DFT results

VMo2CrN4 in P-6m2, (11-20) surface, 6.9 Å film by mBEEF → work function 4.09 eV
PtPd<sub>3</sub>Ag<sub>2</sub> in #11, (100) face, 7.9-Å-thick slab by r2SCAN+SOC → work function 5.11 eV
SrIrSi in P4/nmm, (100) surface, 8.2 Å film by PBEsol → work function 3.18 eV
Mg<sub>2</sub>CuNiGe<sub>2</sub> in #72, (010) face, 12.3-Å-thick slab by PBEsol → work function 3.75 eV
Zr2Ti2CN3 in R3m, (11-20) surface, 7.8 Å film by WC → work function 2.73 eV
Pd<sub>2</sub>Au<sub>3</sub>CuSn<sub>6</sub> in #12, (110) face, 8.2-Å-thick slab by vdW-DF-C09 → work function 4.42 eV
LaRuNAs in #129, (100) face, 4.0-Å-thick slab by PBEsol → work function 3.26 eV
Y3Ag2In in P4/mmm, (110) surface, 5.1 Å film by HSE03 → work function 3.38 eV
MgYAl in #189, (10-10) face, 6.3-Å-thick slab by r2SCAN+SOC → work function 2.98 eV
SrCoSi in #129, (100) face, 3.9-Å-thick slab by LDA → work function 4.01 eV
TiNbAl in #194, (11-20) face, 9.2-Å-thick slab by WC → work function 4.54 eV
L12 AuCu<sub>3</sub>, (311) face, 5.6-Å-thick slab by r2SCAN+SOC → work function 4.71 eV
Ni2CuIn in I-4m2, (100) surface, 9.3 Å film by LDA → work function 4.74 eV
BaMgAuAg in R3m, (11-20) surface, 4.7 Å film by r²SCAN (remark: doubtful) → work function 3.11 eV
BaNiGe, (001) film, thickness t ≈ 8 Å (ordered-cell indices) by WC → work function 3.62 eV
HfNi2B2 in I4/mmm, (100) surface, 6.8 Å film by PBEsol → work function 4.57 eV
Ta3Ga2N in P4132, (001) surface, 5.2 Å film by r²SCAN → work function 3.81 eV
Zr<sub>2</sub>Te in #12, (100) face, 7.6-Å-thick slab by r²SCAN → work function 4.00 eV
Ca<sub>2</sub>PdAu, (010) film, thickness t ≈ 9 Å (ordered-cell indices) by HISS+SOC → work function 3.00 eV
WIr<sub>2</sub>In in #123, (110) face, 8.1-Å-thick slab by LDA → work function 4.64 eV
TiCo<sub>5</sub>Al<sub>4</sub> in #123, (101) face, 5.6-Å-thick slab by PBEsol → work function 4.14 eV
CaInN, (100) film, about 11 Å thick (on the ordered crystal's own axes), with Hg for the outermost In by PBEsol → work function 3.55 eV
MgHf<sub>2</sub>S<sub>4</sub> in #12, (110) face, 10.2-Å-thick slab by HSE06 → work function 4.06 eV
ZrTiTe<sub>3</sub> in #11, (010) face, 5.7-Å-thick slab by vdW-DF3-opt2 → work function 4.81 eV
Ti<sub>3</sub>WRu<sub>2</sub>, (110) film, about 9 Å thick, with platinum in place of the outermost ruthenium by MS-B86bl → work function 4.43 eV
VMn<sub>2</sub>Al<sub>5</sub> in #139, (100) face, 7.6-Å-thick slab by r²SCAN (remark: doubtful) → work function 4.49 eV
Zr<sub>3</sub>ZnO in #63, (110) face, 12.9-Å-thick slab by HSE06 → work function 3.41 eV
MgHfAs<sub>2</sub> in #160, (11-20) face, 5.7-Å-thick slab by PBEsol → work function 4.55 eV
CuAl<sub>2</sub>Se<sub>4</sub> in #121, (101) face, 14.3-Å-thick slab by r²SCAN → work function 5.97 eV
Hf<sub>4</sub>In<sub>2</sub>BN in #164, (10-10) face, 11.5-Å-thick slab by HSE06 → work function 3.73 eV
PdTeI<sub>2</sub>, sulfur on the iodine site (SI) (2-fold site) in a sheet, dopant: S, 25% by rSCAN (remark: doubtful) → work function 6.26 eV
W<sub>3</sub>Mo<sub>2</sub> in #166, (0001) face, 13.6-Å-thick slab by WC → work function 3.81 eV